First-principles data

amorphous InGaZnO<sub>4</sub> surface with 6.9 OH groups per nm², band of the antisymmetric deformation of CH3 bonded to Al (4 modes per cell) at the reacting site after the step O-H* + AlMe3 → O-AlMe2* + CH4, slab model with a cell area of 1.2 nm²
functional: PBEsol
remark: not checked against measurements; one small patch, and a learned potential made the glass; the product may have lower forms; rough, from few k-points
in-plane infrared intensity I<sub>x</sub> + I<sub>y</sub> per cell: 9.3 km/mol

clean Ir(111), band of the symmetric Mo-F stretch of F bonded to Ir and Mo (mixed with the skeletal bend at Mo bonded to five F and Ir; the higher in wavenumber of 2 such; one mode per cell) at the reacting site after the step MoF6 → MoF5* + F*, slab model with a cell area of 1.0 nm²
functional: PBEsol
remark: not checked against measurements; the product may have lower forms
out-of-plane IR intensity per cell: 1.9 km/mol

aminated monoclinic HfO<sub>2</sub>(001) with surface densities of 3.8 bridging NH<sub>2</sub>/nm² and 3.8 bridging OH/nm², band of the bend of OH bonded to two Hf (the highest in wavenumber of 3 such; one mode per cell) at the reacting site after the step N-H* + MoO2Cl2 → N-MoO2Cl* + HCl, slab model with a cell area of 1.1 nm²
functional: r²SCAN+rVV10
remark: not checked against measurements; the product may have lower forms
out-of-plane IR intensity per cell: 0.3 km/mol

Ge(100)-(2×1), with one SH and one H on each dimer, and every SH on the same side of the row, band of the bend of SH bonded to Ge (the lower in wavenumber of 2 such; one mode per cell) at the reacting site before the step S-H* + HfCl4 → S-HfCl3* + HCl, 1.3 nm² cell
functional: r²SCAN+rVV10
remark: not checked against measurements
out-of-plane IR intensity per cell: 0.0 km/mol

α-cristobalite SiO2(101) with 4.9 single silanols per nm², band of the antisymmetric Hf-O stretch of OH bonded to Hf (one mode per cell) at the reacting site before the step Hf-O-H* + Ti(OMe)4 → Hf-O-Ti(OMe)3* + MeOH (earlier: HfCl4 binds at O-H and loses Cl as HCl, then H2O replaces the grafted group's Cl with OH, releasing HCl (three times)), 1.6 nm² cell
functional: PBEsol
remark: not checked against measurements; less sure, as it couples to atoms that were held
out-of-plane IR intensity per cell: 1.3 km/mol

clean monoclinic ZrO<sub>2</sub>(-111) surface, band of the Hf-O stretch of O bonded to Hf and two Zr (mixed with the skeletal bend at Zr bonded to seven O; one mode per cell) at the reacting site after the step HfCl4 → HfCl3* + Cl*, slab model with a cell area of 1.3 nm²
functional: rev-vdW-DF2
remark: not checked against measurements; the product may have lower forms
out-of-plane IR intensity per cell: 100 km/mol

clean Si(001)-2×1, band of the Si-H stretch of SiH bonded to three Si (one mode per cell) at the reacting site after the step Ge2H6(g) → Ge2H5* + H* (at neighbouring atoms of two dimers in one row (bare Si and bare Si)), 2.4 nm² cell
functional: r²SCAN+rVV10
remark: not checked against measurements; the product may have lower forms
out-of-plane IR intensity per cell: 11 km/mol

Ru(0001), with a quarter layer of O in hcp hollows (2×2), band of the antisymmetric C-H stretch of CH3 bonded to N (the highest in wavenumber of 3 such; 9 modes per cell) at the reacting site after the step Hf(NMe2)4 → Hf(NMe2)3* + NMe2*, slab model with a cell area of 1.0 nm²
functional: rev-vdW-DF2
remark: not checked against measurements; the product may have lower forms
out-of-plane IR intensity per cell: 10 km/mol

clean Rh(111), band of the symmetric Rh-Al stretch of Al bonded to two C and three Rh (mixed with the motion of the slab's own bonds; one mode per cell) at the reacting site before the step Cl* + AlMe2* → AlMe2Cl (earlier: AlMe2Cl monomer dissociates at its bond to Cl), slab model with a cell area of 1.0 nm²
functional: PBEsol
remark: not checked against measurements
out-of-plane IR intensity per cell: 3.1 km/mol

bare Cu(100), band of the rock of CH3 bonded to N (the 3rd highest in wavenumber of 4 such; one mode per cell) at the reacting site after the step SiMe3(NMe2) → SiMe3* + NMe2*, 1.0 nm² cell
functional: rev-vdW-DF2
remark: not checked against measurements; the product may have lower forms
out-of-plane IR intensity per cell: 0.0 km/mol

β-Si<sub>3</sub>N<sub>4</sub>(10-10) covered with NH<sub>2</sub> (4.5 nm⁻²) and NH (4.5 nm⁻²), band of the Hf-Cl stretch of Cl bonded to Hf (mixed with the wag of NH2 bonded to Si; the higher in wavenumber of 2 such; 2 modes per cell) at the reacting site after the step N-H* + HfCl4 → N-HfCl3* + HCl, slab model with a cell area of 1.3 nm²
functional: rev-vdW-DF2
remark: not checked against measurements; the product may have lower forms; less sure, as it couples to atoms that were held
out-of-plane IR intensity per cell: 33 km/mol

hydroxylated α-Al<sub>2</sub>O<sub>3</sub>(0001) surface with 15.3 bridging OH groups per nm², band of the bend of OH bonded to two Al (the 2nd highest in wavenumber of 7 such; 2 modes per cell) at the reacting site before the step O-H* + (O)2MoF4* → (O)3MoF3* + HF (earlier: MoF6 binds at O-H and loses F as HF, then the grafted group loses F as HF to another O-H), slab model with a cell area of 1.4 nm²
functional: r²SCAN+rVV10
remark: not checked against measurements
out-of-plane IR intensity per cell: 9.2 km/mol

clean Mo(110), band of the in-plane vibration of H bonded to three Mo (the higher in wavenumber of 2 such; one mode per cell) at the reacting site before the step NMe2* + H* → HNMe2 (earlier: HNMe2 dissociates at a bond to H), slab model with a cell area of 1.1 nm²
functional: r²SCAN+rVV10
remark: not checked against measurements
out-of-plane IR intensity per cell: 0.0 km/mol

clean W(110), band of the rock of CH3 bonded to N (the highest in wavenumber of 3 such; one mode per cell) at the reacting site after the step SiMe3(NMe2) → SiMe3* + NMe2*, slab model with a cell area of 1.1 nm²
functional: rev-vdW-DF2
remark: not checked against measurements; the product may have lower forms
out-of-plane IR intensity per cell: 3.6 km/mol

clean Al(111), band of the Al-C stretch of C bonded to Al and O (one mode per cell) at the reacting site after the step Ru(dmbd)(CO)3 → Ru(dmbd)(CO)2* + CO* (dmbd = 2,3-dimethylbutadiene), slab model with a cell area of 1.1 nm²
functional: rev-vdW-DF2
remark: not checked against measurements; the product may have lower forms
out-of-plane IR intensity per cell: 0.1 km/mol

Si0.5Ge0.5(100), with OH on each dimer's Si and H on its Ge, on alternate sides of the row, band of the symmetric C-H stretch of CH3 bonded to N (6 modes per cell) at the reacting site after the step O-H* + Hf(NMe2)4 → O-Hf(NMe2)3* + HNMe2, 1.2 nm² cell
functional: PBEsol
remark: not checked against measurements; one random arrangement of the alloy; the product may have lower forms; rough, from few k-points
in-plane infrared intensity I<sub>x</sub> + I<sub>y</sub> per cell: 870 km/mol